{"formula": "InGaZnO4 quenched into the amorphous state at 270 K ps⁻¹", "case": "O atom (bonded to 3 In and 1 Zn; 3.87 Å from the defect) at interstitial H (charge -1; as a hydroxyl; nearest metals Ga at 2.4 Å, In at 2.5 Å, Zn at 2.6 Å, In at 2.7 Å and Zn at 2.7 Å)", "xc": "r2SCAN", "remark": "such values missed their lab check; a learned potential made the glass; it may ionize in a larger cell; metals trap two of the electrons, and in HSE06 such forms are almost never as stable as charge +1; includes a lasting rearrangement of the glass", "oxygen-17 quadrupolar coupling C_Q [MHz]": 1.88, "quadrupolar asymmetry": 0.53}